First-principles data

orthorhombic Tl2PtBr2Cl2 (Pmm2, #25) | r2SCAN+rVV10 | distance to the next valence band 0.41 eV
triclinic C18H18ClNO (P-1, #2) | r2SCAN+rVV10 | distance to the next valence band 0.06 eV
trigonal rubidium strontium lead fluoride Rb3SrPb2F9 (P-3m1, #164) | r2SCAN | distance to the next valence band 1.75 eV
tetragonal zirconium nickel indium antimonide Zr2Ni2InSb (I-42d, #122) | r2SCAN | distance to the next valence band 0.00 eV
Rb3H3P2O8 (C2/m) | r2SCAN | distance to the next valence band 0.00 eV
AgCO2N6 (P2/c) | r2SCAN | distance to the next valence band 0.00 eV
CuAlTeSe (I212121) | r2SCAN | distance to the next valence band 0.00 eV
orthorhombic lanthanum bismuth telluride La3BiTe6 (Cmc21, #36) | r2SCAN+rVV10 | distance to the next valence band 0.20 eV
Ca3Al3NbSi2O14 (P321) | r2SCAN | distance to the next valence band 0.00 eV
2-MnP4 (P-1) | r2SCAN | distance to the next valence band 0.03 eV
triclinic C5H11N13O7 (P-1, #2) | r2SCAN+rVV10 | distance to the next valence band 0.13 eV
tetragonal KScCl2F2 (P4/mmm, #123) | r2SCAN | distance to the next valence band 0.14 eV
cubic octachlorotrisilane (F-43c, #219) | r2SCAN+rVV10 | distance to the next valence band 0.00 eV
monoclinic SrPt(PO4)2 (C2/c, #15) | r2SCAN | distance to the next valence band 0.29 eV
Gd2S3-type scandium oxide | r2SCAN | distance to the next valence band 0.00 eV
triclinic C15H10BrClO (P-1, #2) | r2SCAN+rVV10 | distance to the next valence band 0.11 eV
C38H34N6 (P-1) | r2SCAN+rVV10 | distance to the next valence band 0.22 eV
monoclinic Rb3CdB5O10 (P21/c, #14) | r2SCAN | distance to the next valence band 0.00 eV
tetragonal rubidium mercury fluoride Rb2HgF4 (I4/mmm, #139) | r2SCAN | distance to the next valence band 0.17 eV
orthorhombic calcium dialuminate (Pmn21, #31) | r2SCAN | distance to the next valence band 0.00 eV
monoclinic calcium palladium oxide CaPdO3 (P21/m, #11) | r2SCAN | distance to the next valence band 0.12 eV
HgWO4 (C2/c) | r2SCAN | distance to the next valence band 0.00 eV
monoclinic niobium tetrabromide (C2/m, #12) | r2SCAN+rVV10 | distance to the next valence band 0.33 eV
rhombohedral lutetium sulfide (R-3c, #167) | r2SCAN | distance to the next valence band 0.00 eV